First-principles data

* C6H5N3O3 in P21/c, #14: r2SCAN+SOC spin-splitting energy ΔE (VB) 0.00 meV, coefficient α of the SOC-induced valence-band spin splitting 0.00 eV Å, energy separation of the spin-split conduction bands 0.00 meV, linear spin-splitting coefficient of the conduction band 0.00 eV Å
* K3NpTi2O8 in P-3m1, #164: r2SCAN+U computed electronic band gap 1.45 eV
* BaZn5Ga7 in Imm2, #44: DFT (r2SCAN) formation energy -0.08 eV per atom
* RbMgMnCl5 in C2/c, #15: r2SCAN+U+rVV10 average volume of rubidium atoms by Bader partitioning 27.4 Å^3, average volume of magnesium atoms by Bader partitioning 5.6 Å^3, average volume of manganese atoms by Bader partitioning 14.2 Å^3, average volume of chlorine atoms by Bader partitioning 33.4 Å^3
* V5Mo4Cr in P4/mmm, #123: DFT (r2SCAN) average volume of vanadium atoms by Bader partitioning 10.9 Å^3, average volume of molybdenum atoms by Bader partitioning 17.8 Å^3, average volume of chromium atoms by Bader partitioning 14.3 Å^3
* Au2O(TeO3)2 in Pba2, #32: r2SCAN+rVV10 electric field gradient V_zz at Te -46.1 ×10²¹ V/m², Te-site field-gradient asymmetry parameter 0.14
* RuTe8Cl2 in C2/c, #15: r2SCAN+rVV10 4d-projected electron count per Ru site in the occupied bands 7.5, occupied Ru 4d band center relative to the valence band maximum -2.44 eV, 5s-projected electron count per Te site in the occupied bands 1.9, occupied Te 5s band center relative to the valence band maximum -11.53 eV, 5p-projected electron count per Te site in the occupied bands 3.9, occupied Te 5p band center relative to the valence band maximum -3.35 eV
* FeZnAl2 in P4/mmm, #123: DFT (r2SCAN) 400–700 nm absorption cross section per volume of a sphere in water in the small-particle limit 12 μm²/μm³, 700–1350 nm absorption cross section per volume of a sphere in water in the small-particle limit 4.3 μm²/μm³